Simulation summary

| compound | symmetry | method | remark | result |
|---|---|---|---|---|
| AgYNa2I5Br | No. 1 | r2SCAN | without LO-TO splitting | highest Γ-point phonon frequency 188 1/cm |
| MoFe3Si2 | P4/mmm | PBEsol | - | second-order elastic constant C33 432.6 GPa; second-order elastic constant C44 168.7 GPa; Poisson's ratio (Hill) 0.271; longitudinal wave velocity of the polycrystalline aggregate 7.708 km s⁻¹; aggregate shear-wave velocity VS 4.321 km s⁻¹; elastic-constant Debye temperature TD 644.5 K |